We ran PBEsol ΔSCF on r2SCAN geometries on Se substituting for S (SeS) in 2H-moly disulfide (2H polytype, at the measured lattice, charge 0, atom: S with 3 Mo at 2.40 Å, 3.4 Å from the defect) (remark: such values missed their lab check, which had only other elements) and found that its ΔBE(S 2p) vs. defect-free bulk is 0.03 eV.

We ran r2SCAN ΔSCF on S substituting for O next to Be substituting for Ga (SO–BeGa) in beta-gallium sesquioxide (charge -1, on the Ga site with 4 O at 1.84 to 1.87 Å and the O site with 3 Ga at 1.84 to 1.94 Å, atom: S with 1 Be at 2.13 Å and 2 Ga at 2.25 to 2.26 Å, part of the defect) (remark: such values missed their lab check, which had only other elements) and found that its S 2p core-level binding energy shift relative to substitutional S on the O site in charge state 0 is -1.03 eV, its S 2p BE shift due to initial-state effects, relative to the S-on-O defect at q = 0 is -1.03 eV and its final-state relaxation contribution to the S 2p BE shift (reference: S on the O sublattice at charge 0) is 0.00 eV.